First-principles data

With DFT-r2SCAN, we obtain for a V_O–F pair near the monoclinic HfO2(001)/amorphous SiO2 heterointerface (0.2 Å into the monoclinic HfO2 from interface 1) (remark: one site in one model; shallow levels aren't counted; the defect moves or rebonds away from this site; includes a wider rearrangement of the stack; its depth differs with its charge) a stable charge state with the Fermi level at the VBM of monoclinic HfO2 of 1 e and a defect charge state favoured when the Fermi level sits at the conduction-band minimum of m-HfO2 of -1 e.